DFT results

YAlAs₂ (P3m1)
functional: DFT-r2SCAN
mass per unit volume: 3.914 g/cm3
average nearest-neighbor distance: 2.541 Å
lattice constant a: 4.252 Å
lattice parameter c: 7.201 Å
average distance from the As site to its first coordination shell: 2.536 Å

TaFeIrZn (F-43m)
functional: r2SCAN+rVV10
V/N: 13.7 Å³ per atom

rhombohedral perovskite lanthanum gallate
functional: r2SCAN+D3(BJ)
ε∞ (isotropic average): 4.641
n_avg (long-wavelength limit, mean over directions): 2.154
optical birefringence (extraordinary minus ordinary): -0.051

MgHg3S4 (P-43m)
functional: DFT-PBEsol
electron effective mass: 0.05 mₑ

Ga₇P₄As₃ (R3m)
functional: PET-OMAD-S (machine-learned potential)
c44: 36.69 GPa
Poisson's ratio from the Hill-averaged bulk and shear moduli: 0.259
Vickers hardness HV from an empirical formula: 6.249 GPa
polycrystalline longitudinal elastic wave velocity vl: 5.214 km/s
transverse wave speed cT in a polycrystalline solid: 2.972 km/s
Debye temperature derived from elastic moduli: 355.4 K

InSbO3 (R3m), at 1.5 GPa
functional: DFT-PBEsol
static εr: 10.5

PtF₂Br₂ (Cmmm)
functional: HSE06+D3(BJ)
remark: without LO-TO splitting
highest Γ-point phonon frequency: 586 1/cm

WAlO₄ (Cmmm), -2% biaxial strain in the (001) plane
functional: DFT-r2SCAN
lowest optical phonon frequency at Γ (imaginary shown as negative): 134.6 1/cm

Sc₂CdO₄ (R3m)
functional: vdW-DF-cx+U
hole eff. mass (directional harmonic avg.): 1.477 mₑ

VWRhAg (Pmmm)
functional: DFT-PBEsol
ΔEf: 0.18 eV/atom

LiPbNO (R3m)
functional: PET-OMat-S (machine-learned potential)
modulus of rigidity (Hill average): 33.26 GPa
Young's modulus (Voigt–Reuss–Hill average): 85.08 GPa
c11: 143.4 GPa
c12: 49.86 GPa
c13: 26.61 GPa
c33: 100.2 GPa

AuGeP (R3m)
functional: DFT-PBEsol
ΔEf: -0.06 eV/atom

ordered CuIn₀.₅Ga₀.₅O₂ (P-6m2)
functional: DFT-r2SCAN
ΔEf: -1.36 eV/atom

RaPbSeO₆ (P312)
functional: DFT-PBEsol
K0: 85 GPa

LiYPdSi (F-43m)
functional: MACE-MPA-0 (machine-learned potential)
remark: without LO-TO splitting
highest Γ-point phonon frequency: 397 1/cm

HfZr₂SiO₈ (I-42m), at 10 GPa
functional: DFT-HSE06
calculated minimum direct band gap: 6.301 eV